First-principles data

formula & system & theory & remark & result \\
\hline
amorphous oxide with a metal composition of In:Ga:Zn = 3:2:1 & O atom (neighbours Ga at 1.82 Å (which has 4 O), In at 2.15 Å (6 O), In at 2.35 Å (6 O), In at 2.52 Å (7 O)), defect-free quenched configuration #4, spectral broadening 1 eV, measured ZnO peak used as the energy calibration standard & r2SCAN with a full core hole & not checked against measurements; a learned potential made the glass & O K-edge absorption intensity at the top of peak 1 of 3 (as a cross section) 1.20 Mb; cross section at the 2nd of 3 maxima in the O K-edge NEXAFS 0.65 Mb; peak absorption cross section σ$_{peak}$ at the oxygen K edge (3rd peak out of 3) 0.54 Mb \\
wurtzite aluminum nitride & Ga$_\text{Al}$–V$_\text{Al}$ center, charge 0, spin 3/2, about Cs symmetry, nucleus: Al with 4 N at 1.86 to 1.89 Å, 1.86 Å from the atom with the most spin, mean of 2 alike, the higher in isotropic coupling's size of 2 such & PBEsol on HSE06 geometries & the isotropic part lacks core polarization & a$_{iso}$(²⁷Al) -7.31 MHz; ²⁷Al dipolar hyperfine coupling b (A$_{∥}$ = a$_{iso}$ + 2b) 0.37 MHz \\
pristine W(110) & C atom (bonded to H, 2 C and Mo; C-C 1.39 to 1.42 Å, C-Mo 2.42 Å; one of 5 alike) of intact adsorbed Mo(C6H6)2, adsorbed at a surface density of 0.88 × 10¹⁴ per cm² & RPBE ΔSCF on r2SCAN+rVV10 geometries & not checked against measurements; partly dissociated, with a bond stretched by over 18%; a charge-transfer final state, so the main line may lie higher & core-level C 1s binding-energy shift (relative to C bonded to H, 2 C and Mo in gaseous Mo(C6H6)2, after adding the adsorbate-free surface's work function) -0.21 eV \\
gas-phase DEA reaction VCl$_{3}$(NiPr$_{2}$) + e⁻ → VCl$_{2}$(NiPr$_{2}$)⁻ + Cl & - & r2SCAN-D4//ωB97X-D3(BJ) & not checked against measurements & thermochemical threshold at 0 K 2.19 eV \\
Ga dangling bond (backed by three N) with added SH near the interface of Al2SiO5 on GaN(0001) & at a depth of 0.8 Å in GaN, measured from interface 1 between its Ga face (0001) and Al$_{2}$SiO$_{5}$ & HSE06 hybrid DFT & one site in one model; its depth differs with its charge; this method missed its lab check & A$_{iso}$(33S) of the atom with the highest spin population, q = +1 63.5 MHz \\
single-layer MoS$_{2}$ nanosheet & one impact of a neutral 25 eV Xe atom, θ$_{in}$ = 0°, aimed 0.1 Å from the uppermost Mo atom along a line 1.77 Å and 1.80 Å from top S atoms, surface at 0 K, depth below the host's top atom, negative if above & r2SCAN molecular dynamics & one trajectory, not a mean & E$_{k}$(projectile) at t = 1.3 fs 25.03 eV; E$_{k}$(projectile) at t = 11.6 fs 24.93 eV; E$_{k}$(projectile) at t = 22.4 fs 24.08 eV; E$_{k}$(projectile) at t = 33.5 fs 20.60 eV; E$_{k}$(projectile) at t = 46.4 fs 12.15 eV; E$_{k}$(projectile) at t = 69.2 fs 2.31 eV \\
O3 adsorbed on zinc-blende ZnS(110), with one H2S for each top Zn, a third of them split into SH and H & coverage 0.82 per nm², reacted: split into O2H (with H from the surface, on S) and SOH (with SH from the surface, on Zn), 1 O-O bond opened & r2SCAN+rVV10 & not checked against measurements; other products may be lower & energy of reactive adsorption from the gas phase, negative for exothermic adsorption -3.62 eV \\
gas-phase reaction Hf(hmds)(OMe)3 → Hf(OMe)3 + hmds & hmds: bis(trimethylsilyl)amido & a collision-limit estimate on r2SCAN-D4//PBE0-D3(BJ) & not checked against measurements & upper limit of log10 k∞ (k∞ in s⁻¹) at 200 °C -27.4; upper limit of log10 k∞ (k∞ in s⁻¹) at 300 °C -18.9; upper limit of log10 k∞ (k∞ in s⁻¹) at 400 °C -12.9 \\
N on O's site near the interface of amorphous Al2O3 on amorphous InGa3Zn2O8 & 0.2 Å into the amorphous InGa3Zn2O8 from interface 1, at a site bonded to 1 Al + 1 Ga + 1 Zn & HISS & one site in one model; the glass itself may hold the carrier; the same calculation in HSE06 missed its lab check & 0/-1 CTL referenced to the VBM of amorphous InGa$_{3}$Zn$_{2}$O$_{8}$ 3.19 eV \\
amorphous oxide with a metal composition of In:Ga:Zn = 1:3:6 & O atom (bonded to 1 In and 3 Zn; 3.12 Å from the defect) at an O vacancy with one H 4.2 Å away (charge -1; as H on metal; the missing O was bonded to 1 Ga and 3 Zn; the metals nearest to the vacant site are Zn at 1.4 Å, Zn at 1.4 Å, Zn at 1.6 Å, Zn at 3.4 Å and Zn at 3.4 Å) & r2SCAN meta-GGA & not checked against measurements; a learned potential made the glass; metals trap two of the electrons, and in HSE06 such forms are almost never as stable as charge +1; without the cell's charged background, about 0.2 eV higher per unit of positive charge; with the core hole its sign may differ & ΔE$_{B}$(O 1s, initial state) with respect to the pristine-film O average -0.03 eV; ΔE$_{B}$(O 1s, initial state) with respect to the same site in the defect-free cell -0.07 eV \\
dissociative ionization of gaseous MoF$_{5}$(SH) by electron impact to give MoF$_{5}$ + SH⁺ + 2 e⁻ & - & CCSD(T)//ωB97X-D3(BJ) & not checked against measurements; some of this molecule's thresholds have a large triples correction & thermochemical threshold at 0 K 11.67 eV \\
amorphous indium zinc oxide with an atomic In:Zn ratio of 2:1 & O atom (neighbours Zn at 2.00 Å (which has 4 O), In at 2.19 Å (6 O), In at 2.27 Å (6 O), In at 2.28 Å (6 O)), defect-free quenched configuration #6, spectral broadening 1 eV, measured ZnO peak used as the energy calibration standard & r2SCAN with a full core hole & such values missed their lab check; a learned potential made the glass & O K-edge onset energy (σ = 0.25 Mb) 531.58 eV; E$_{centroid}$ (O K-edge XAS, 528–548 eV) 538.14 eV; position of the 1st of 2 absorption peaks at the O K edge 533.6 eV; position of the 2nd of 2 oxygen K-edge absorption peaks 537.2 eV \\